Simulation summary

| Compound | Space group | Case | Functional | Remark | Result |
|---|---|---|---|---|---|
| Fe2PbO4 | I-4 | - | HSE06 | - | calculated direct gap Eg^dir 3.87 eV; ρ 5.47 g/cm^3; energy relative to the most stable decomposition products 73 meV/atom |
| Mn2GaB2 | Cmmm | - | r2SCAN | - | ρ 6.72 g/cm^3; atomisation energy per atom 4.62 eV/atom; electronic DOS g(EF) 0.294 per eV per atom |
| Zr5B3 | I4/mcm | - | r2SCAN | - | atomic volume 16 Å³ per atom |
| Zr2AgSi | P4/n | - | r2SCAN | the magnetic order is undecided | highest magnetic moment on any atom 0.13 μB; magnetization 0.04 T; absolute spin polarisation at the Fermi level 3 %; ferromagnetic stabilization energy relative to the lowest competing magnetic order 3 meV per magnetic atom |
| FeCsSe2 | C2/c | - | r2SCAN | - | B0 23 GPa |
| Cs4Mg3F10 | Cmce | - | r2SCAN | - | formation energy from the elements -3.4 eV/atom |
| Bi5MoZr10 | I422 | - | PBEsol+DMFT at 600 K with a fixed double counting, paramagnetic | - | Eg (DMFT, paramagnetic) 0.0 eV; effective mass enhancement from dynamical mean-field theory 1.01; electronic specific heat coefficient γ per formula unit from dynamical mean-field theory 39.2 mJ/(mol K²); largest instantaneous local magnetic moment along one axis from DMFT 1.77 μB; largest dynamically screened local magnetic moment along a single axis in the paramagnetic phase (DMFT) 0.10 μB |
| Mg3Be4CO2N2 | R-3m | - | r2SCAN | - | G-modulus 169 GPa; modulus of elasticity 388 GPa |
| B5C2N5 | P3m1 | (11-20) surface plane | r2SCAN | - | IP 5.6 eV |
| ZrBa3O5 | P-4n2 | - | r2SCAN | - | atomic volume 18 Å³ per atom |
| scheelite-type yttrium orthovanadate | I4_1/a | - | r2SCAN | - | formation energy from the elements -3.3 eV/atom |
| V5Ni | Cmcm | - | r2SCAN | - | formation energy from the elements -0.1 eV/atom |